Simulation summary

## α-cristobalite SiO2(101) with 4.9 single silanols per nm², reaction O-SiHMe2* + H → O-SiMe2* + H2 (hydrogen abstraction by a radical; following O-H* + SiH2Me2 → O-SiHMe2* + H2; the grafted Si is bonded to one O of the surface), 1.63 nm² cell
RPBE//r²SCAN+rVV10 results
remark: not checked against measurements
E<sub>rxn</sub> (non-interacting reactants to non-interacting products): -0.64 eV
reaction energy ΔE from non-interacting reactants to adsorbed products, desorption not included: -0.63 eV
ΔE for desorption of the volatile product: 0.00 eV

## adsorbate-free Ru(0001), Si atom (in SiH; bonded to H, and to 3 Ru of the surface) of the adsorbed product of the step SiH3* → SiH2* + H* (earlier: SiH4 dissociates at its bond to H), coverage 0.99 per nm²
RPBE ΔSCF on r²SCAN+rVV10 geometries results
remark: its lab check passed, but had no case like this; the product may have lower forms
binding energy E<sub>b</sub> of the silicon 2p3/2 level with respect to the Fermi energy after calibration to one experimental line: 98.90 eV

## amorphous Si<sub>3</sub>N<sub>4</sub> with surface densities of 4.3 NH<sub>2</sub> and 4.3 NH per nm², inhibitor layer of CF3C2H4SH (bound by CF3C2H4SH + NH2* → C3H4SF3* + NH3), 1.16 nm² cell
rev-vdW-DF2//r²SCAN+rVV10 results
remark: r2SCAN+rVV10 missed its lab check on layers' densities and losses; one patch of a glass that a learned potential made; the slab has a lower form; this layer may not form
saturation density of molecules, until sites are exhausted or further molecules bind over 0.6 eV more weakly than the first: 3.4 molecules per nm²

## SiGe:Ga (F-43m, N_Ga = 2.2×10²⁰ cm⁻³, 0.926% of Si sites), ordered alloy, periodic array of neutral dopants, at the undoped r2SCAN lattice, no spin-orbit coupling
LAK on r²SCAN geometries results
remark: the same calculation in HSE06 missed its lab check
m*<sub>h</sub>,opt: 0.310 mₑ
Drude plasma frequency: 0.983 eV

## gaseous Ir(iPr-fmd)3, iPr-fmd: N,N'-diisopropylformamidinato
PBE0-D3(BJ) results
minimum Ir-N distance from the central atom to a ligand: 2.067 Å
maximum Ir-N distance between the central atom and its ligands: 2.094 Å
IAO atomic charge at the Ir centre: 0.97 e
Bader charge of the central Ir atom: 1.29 e

## amorphous form of Ga<sub>2</sub>O<sub>3</sub>, Ga atom (bonded to 6 O; 2.55 Å from the defect) at interstitial H (charge -1; as a hydroxyl; nearest metals Ga at 2.3 Å, Ga at 2.5 Å, Ga at 2.6 Å, Ga at 2.9 Å and Ga at 3.2 Å)
HSE06 on r²SCAN geometries results
remark: such values missed their lab check; a learned potential made the glass; metals trap two of the electrons, and in HSE06 such forms are almost never as stable as charge +1; includes a lasting rearrangement of the glass
C_Q (e²qQ/h) of ⁷¹Ga: -9.8 MHz

## gaseous SiH(NiPr2), name: (diisopropylamido)hydridosilicon
binary-encounter-Bethe (BEB) theory on Hartree-Fock orbitals with an ωB97M-V threshold results
remark: not checked against measurements
Maxwellian electron-impact ionization rate coefficient at T<sub>e</sub> = 2 eV: 8e-16 m³/s
Maxwellian electron-impact ionization rate coefficient at T<sub>e</sub> = 3 eV: 5.2e-15 m³/s
Maxwellian electron-impact ionization rate coefficient at T<sub>e</sub> = 5 eV: 3e-14 m³/s
Maxwellian electron-impact ionization rate coefficient at T<sub>e</sub> = 10 eV: 1.5e-13 m³/s

## atomic F adsorbed on bare monoclinic WO3(001), coverage 0.92 per nm²
r²SCAN+rVV10 results
remark: a self-trapped state could be lower; the gap nearly closes, so it's sensitive to the cell and method
surface distortion energy: 0.98 eV
interaction energy between the distorted adsorbate and distorted surface: -2.67 eV
nonlocal correlation contribution to the adsorption energy (dispersion): -0.14 eV
ΔE<sub>ZPE</sub> on adsorption: 0.06 eV
ω<sub>max</sub> of the adsorbate (harmonic): 578 cm^-1

## amorphous Si<sub>44</sub>N<sub>62</sub>H<sub>26</sub> (a model of SiN:H at 20 at.% H concentration), reaction Si-N + NH3 → Si-NH2 + H-N of one molecule with one Si-N bond, at one 1.79 Å bond picked for a low transition state and for a low product, with the attacked Si bonded to 1 H and 3 N, and the leaving N to 1 H and 2 Si at angles of 109° and 136° to the bond, before the molecule comes
r²SCAN+rVV10 results
remark: the glass is a bond-switching model
Bader effective charge of the Si being attacked: 3.00 e
QTAIM charge of the leaving N atom: -1.95 e

## a-InGaZnO<sub>4</sub> (cooling rate 270 K/ps), O atom (bonded to 1 In and 2 Ga; 1.90 Å from the defect) at an O vacancy holding one H (charge +1; as H on metal; the missing O was bonded to 2 In and 1 Ga; nearest metals Ga at 1.5 Å, In at 2.2 Å, In at 2.7 Å, Ga at 3.5 Å and Ga at 3.6 Å)
HSE06 on r²SCAN geometries results
remark: such values missed their lab check; a learned potential made the glass
¹⁷O quadrupolar coupling constant C_Q: 5.58 MHz

## slab model of the orthorhombic Pca21 ZrO<sub>2</sub> (011) surface (free-standing, 4 cation layers), polar axis c, with 1 × (OH⁻ added on the positive face and H⁺ added on the negative face) per 38 Å² cell
r²SCAN+rVV10 results
remark: not checked against measurements
mean M–(μ_2-O) bond distance on the face with negative bound charge: 2.04 Å
average Bader charge of O bonded to 2 cations at the negative polar face: -1.30 e
mean M–(μ_3-O) bond distance on the face with negative bound charge: 2.13 Å
average Bader charge of O bonded to 3 cations at the negative polar face: -1.32 e
mean bond length ⟨d⟩ between OH and its 2 cation neighbours on the face with negative bound charge: 2.23 Å
average net Bader charge of 2-fold cation-coordinated OH at the negative polar surface: -0.72 e

## amorphous In-Ga-O with In:Ga = 1:1, O atom (bonded to 3 In and 1 Ga; 2.91 Å from the defect) at an O vacancy holding two H (charge 0; as two H on metals; the missing O was bonded to 1 In and 2 Ga; nearest metals Ga at 1.8 Å, In at 2.1 Å, Ga at 2.9 Å, Ga at 3.0 Å and Ga at 3.3 Å)
HSE06 on r²SCAN geometries results
remark: such values missed their lab check; a learned potential made the glass; includes a lasting rearrangement of the glass
¹⁷O quadrupolar coupling constant C_Q: -2.55 MHz